MgPb3S3Se [P1], neutral Pb-site vacancy (site 1 of 3), 32-site supercell, all Δμ = 0 relative to the elemental phases / optB86b-vdW (remark: doubtful: it includes the strain energy of another functional's geometry) / E_form 2.33 eV
Nb3WS8 [Cm], neutral B at an interstitial site, 36-site supercell, all Δμ = 0 relative to the elemental phases / HSE06 (remark: doubtful: it includes the strain energy of another functional's geometry) / E_form 0.02 eV
MgTiNi4 [F-43m], neutral Mg-site vacancy, 24-site supercell, all Δμ = 0 relative to the elemental phases / MS2 (remark: doubtful: it includes the strain energy of another functional's geometry) / E_form 2.33 eV
FeBi2F8 [C2/m], neutral F-site vacancy (2-fold site), 33-site supercell, all Δμ = 0 relative to the elemental phases / r2SCAN+rVV10 (remark: doubtful: it includes the strain energy of another functional's geometry) / E_form 4.88 eV
Mg3Ru [I4/mmm], neutral Mg-site vacancy (site 3 of 3), 32-atom simulation cell, Ru-rich chemical potentials / HSE06 (remark: doubtful: it includes the strain energy of another functional's geometry) / E_form 1.05 eV
Pt7PdGe3Si5 [Pm], neutral Si vacancy (site 4 of 5), 32-atom cell, from the pure elements / r2SCAN / E_form 0.99 eV
Sn3Ge3Si [Cm], neutral Sn-site vacancy (site 5 of 6), 42-site supercell, all Δμ = 0 relative to the elemental phases / SG4 (remark: doubtful: it includes the strain energy of another functional's geometry) / E_form 1.69 eV
AgGa3Al [P63mc], neutral Ag-site vacancy, 40-site supercell, all Δμ = 0 relative to the elemental phases / mBEEF (remark: doubtful: it includes the strain energy of another functional's geometry) / E_form 0.41 eV
ordered Ta0.5Nb0.5W [Fm-3m], neutral Ta-site vacancy, 32-site supercell, all Δμ = 0 relative to the elemental phases / r2SCAN+SOC / E_form 5.11 eV
TiSnPt2Se8 [P3m1], neutral Se-site vacancy (site 1 of 8), 36-site supercell, all Δμ = 0 relative to the elemental phases / optB88-vdW (remark: doubtful: it includes the strain energy of another functional's geometry) / E_form 2.12 eV
Te2As2Se, neutral Te-on-Se antisite defect in a sheet, 60-site supercell, all Δμ = 0 relative to the elemental phases / vdW-DF3-opt2 (remark: doubtful: it includes the strain energy of another functional's geometry) / E_form 0.44 eV
ordered In0.5Al0.5P0.375As0.625 [Cm], neutral As-on-P antisite defect (next to 3 Al and 1 In), 32-site supercell, all Δμ = 0 relative to the elemental phases / vdW-DF3-opt2 (remark: doubtful: it includes the strain energy of another functional's geometry) / E_form 0.19 eV
PtAgF6 [R-3], neutral Ag-on-Pt antisite defect, 32-site supercell, all Δμ = 0 relative to the elemental phases / r2SCAN (remark: doubtful) / E_form 2.03 eV
Pb2SnBr6 [R-3m], neutral Sn vacancy, 36-atom cell, from the pure elements / HSE06 (remark: doubtful: it includes the strain energy of another functional's geometry) / E_form 1.42 eV
ordered Ge0.5SiSn0.5C [P63mc], neutral Sn-on-Ge antisite defect, 36-site supercell, all Δμ = 0 relative to the elemental phases / LDA (remark: doubtful: it includes the strain energy of another functional's geometry) / E_form 1.37 eV
ScInAl2N4 [P3m1], neutral Al vacancy (site 3 of 4), 48-atom cell, from the pure elements / r2SCAN / E_form 8.96 eV
Ba2SrV2O8 [R-3m], neutral vanadium-site vacancy, 26-site supercell, all Δμ = 0 relative to the elemental phases / r2SCAN (remark: doubtful: the cell's symmetry or starting geometry may have kept it from a lower structure) / E_form 14.17 eV
K3TiTa2O9 [P-3m1], neutral Ti-on-K antisite defect (site 1 of 2), 30-site supercell, all Δμ = 0 relative to the elemental phases / r2SCAN+D3(BJ) / E_form -3.92 eV
SnGe5 [Pmm2], neutral Ge-on-Sn antisite, 24-atom cell, Sn-rich / r2SCAN+SOC (remark: doubtful: it includes the strain energy of another functional's geometry) / E_form -0.17 eV
Zr5C3Sn2 [P-1], neutral Zr-site vacancy (site 3 of 3), 30-site supercell, all Δμ = 0 relative to the elemental phases / PBEsol / E_form 5.36 eV
Na2LaTlI6 [R3], neutral I-site vacancy (site 2 of 2), 30-site supercell, all Δμ = 0 relative to the elemental phases / PBEsol / E_form 3.25 eV
MnRhAsO [P4/nmm], neutral Rh-site vacancy, 32-site supercell, all Δμ = 0 relative to the elemental phases / r2SCAN / E_form 2.30 eV
SrMgPdSi2 [I-4m2], neutral Pd-on-Mg antisite, 25-atom cell, from the pure elements / SevenNet-0 (machine-learned potential) / E_form -1.06 eV
LaScNiP2 [P63mc], neutral Ni-site vacancy, 30-site supercell, all Δμ = 0 relative to the elemental phases / HSE06 (remark: doubtful: it includes the strain energy of another functional's geometry) / E_form 1.30 eV
NbCoAl5 [P4/mmm], neutral Nb-site vacancy, 28-site supercell, all Δμ = 0 relative to the elemental phases / PET-OMat-S (machine-learned potential) / E_form 0.77 eV
PtInF6 [P-1], neutral F vacancy (site 1 of 3), 32-atom cell, from the pure elements / r2SCAN / E_form 2.65 eV
CaPbTi2O6 [P4mm], neutral Pb-on-Ca antisite defect, 40-site supercell, all Δμ = 0 relative to the elemental phases / LDA (remark: doubtful: it includes the strain energy of another functional's geometry) / E_form 4.24 eV
BaPb2Ti3O9 [Pm], neutral Ba-on-Pb antisite defect (site 1 of 2), 30-site supercell, all Δμ = 0 relative to the elemental phases / r2SCAN-L (remark: doubtful: it includes the strain energy of another functional's geometry) / E_form -4.09 eV
GaAlBN3 [Cc], neutral B-on-Al antisite defect, 36-site supercell, all Δμ = 0 relative to the elemental phases / HSE06 / E_form 1.65 eV
Na2H4AlO4Cl [P4/nmm], neutral Cl self-interstitial, 48-site supercell, all Δμ = 0 relative to the elemental phases / TM (remark: doubtful: it includes the strain energy of another functional's geometry) / E_form 1.62 eV
Mg6CdZnO8 [Cmmm], neutral O vacancy (next to 5 Mg and 1 Zn), 32-atom cell, from the pure elements / r2SCAN / E_form 6.56 eV
Pb4S3Te [Cm], neutral H interstitial, 32-atom cell, from the pure elements / r2SCAN+rVV10 / E_form 1.03 eV